{"formula": "perovskite SrTiO3 with 6 Ba for Sr and 6 Zr for Ti in 8 formula units", "case": "one quasi-random cell, stress-free", "xc": "HSE06 on r²SCAN+rVV10 geometries", "remark": "not checked against measurements", "energy of formation from the perovskites, 0.25 SrTiO3 + 0.75 BaZrO3 [meV per formula unit]": 112.6}